Computed values

Formula & Space group & Case & Theory & Result & expt. \\
\hline
ordered Sr$_{0.75}$Ca$_{0.25}$H$_{2}$ & I4/mmm & - & HSE06 & density ρ 2.720 g/cm^3; average nearest-neighbor distance 2.444 Å; lattice parameter a 5.750 Å; unit-cell edge length c 11.49 Å; average distance from the H site to its 10 nearest neighbors 2.720 Å & - \\
AlNi$_{2}$Mg & P6$_{3}$/mmc & - & r2SCAN & density ρ 5.086 g/cm^3; average nearest-neighbor distance 2.446 Å; lattice parameter a 4.042 Å; unit-cell edge length c 7.786 Å; average distance from the Mg site to its 8 nearest neighbors 2.657 Å & - \\
B1 ZnO & - & -0.5% uniaxial strain along [111] & r2SCAN+D4 & low-frequency dielectric constant 23.1 & unstrained ZnO (P63mc): static permittivity 9 (300 K, bulk material) \\
Ga$_{2}$CuLiSeS$_{3}$ & P1 & - & r2SCAN+rVV10 & ΔE$_{f}$ -0.95 eV per atom & - \\